Computed values

compound, space group, method, rigidity modulus [GPa], Young's modulus [GPa], Poisson's ratio, theoretical density [g/cc], bulk modulus of elasticity [GPa], universal elastic anisotropy index
Ba2MnTeSe2, Pnma, r2SCAN+rVV10, 21.5, 54.5, 0.27, 5.32, 39.4, 0.12
tetragonal Pd₅MgSrP₂, P4/mmm, r²SCAN, 53.8, 141, 0.31, 7.98, 126, 0.78
Ag2HgSiTe2Se2, Fmm2, r2SCAN+rVV10, 12.9, 35.6, 0.38, 6.31, 48.7, 1.2
trigonal Sr₃OS₂, P-3m1, r²SCAN, 34.6, 87.2, 0.26, 4.00, 60.5, 0.32
cubic Al₁₂V, Im-3, r²SCAN, 52.4, 132, 0.26, 2.92, 90.2, 0.00
Mn2PdO6, C2/m, r2SCAN+U+rVV10, 50.7, 126, 0.24, 5.34, 47.7, 9.8
hexagonal Sn₂Al₃AuCa₃, P-62m, r²SCAN, 45.1, 108, 0.20, 5.09, 59.7, 0.21
tetragonal Cu₅TiSc₄, P4/mmm, r²SCAN, 43.1, 113, 0.32, 5.52, 102, 0.27